Calculated properties

HISS run on intermetallic Co₂Pt₃Ni₄ in No. 12, (001)-oriented surface, 11.1 Å film finished: mean density of states in a window of roughly ±0.2 eV centred on E_F = 0.207 states/eV per atom, electron spin polarization in an energy window around E_F = -6.87 %, largest local spin magnetic moment μ_spin = 2.484 Bohr magnetons
mBEEF run on MgLaSi2 in I41/amd, (110) surface, 7.6 Å film (remark: doubtful) finished: mean density of states in a window of roughly ±0.2 eV centred on E_F = 0.331 states/eV per atom
r2SCAN run on Sn₃HgSbAs in No. 11, (010)-oriented surface, 6.1 Å film finished: mean density of states in a window of roughly ±0.2 eV centred on E_F = 0.391 states/eV per atom
r2SCAN run on La2PdNiCu in P21/m, (010) surface, 4.1 Å film finished: mean density of states in a window of roughly ±0.2 eV centred on E_F = 0.890 states/eV per atom
BEEF-vdW run on SrPd2P4, (100) film, about 10 Å thick (on the ordered crystal's own axes), with As for the outermost P finished: mean density of states in a window of roughly ±0.2 eV centred on E_F = 0.169 states/eV per atom
LDA run on tricopper silicide (Cu₃Si) in No. 221, (111)-oriented surface, 8.3 Å film finished: mean density of states in a window of roughly ±0.2 eV centred on E_F = 0.345 states/eV per atom
PBEsol run on Sn₂Si₃C₄Ge in No. 44 finished: mean density of states in a window of roughly ±0.2 eV centred on E_F = 0.230 states/eV per atom
vdW-DF-cx run on Lu₂PbCl₂ (lutetium lead chloride) in No. 166 finished: mean density of states in a window of roughly ±0.2 eV centred on E_F = 0.198 states/eV per atom
HSE06 run on dimolybdenum carbide (Mo₂C), (112̄0) thin film, about 10 Å thick, with Cr for the outermost Mo finished: mean density of states in a window of roughly ±0.2 eV centred on E_F = 0.422 states/eV per atom, electron spin polarization in an energy window around E_F = -1.67 %
mBEEF run on intermetallic Ti₂CrIr in No. 225 finished: mean density of states in a window of roughly ±0.2 eV centred on E_F = 0.677 states/eV per atom, mean carrier speed at the Fermi energy = 3.639 10⁵ m/s, electron spin polarization in an energy window around E_F = -76.05 %, largest local spin magnetic moment μ_spin = 1.681 Bohr magnetons
r²SCAN+SOC run on MgHf₂C (magnesium hafnium carbide) in No. 166, (112̄0)-oriented surface, 9.8 Å film finished: mean density of states in a window of roughly ±0.2 eV centred on E_F = 0.697 states/eV per atom
MS1 run on intermetallic Mg₂RhAu in No. 225, (110)-oriented surface, 8.9 Å film finished: mean density of states in a window of roughly ±0.2 eV centred on E_F = 0.424 states/eV per atom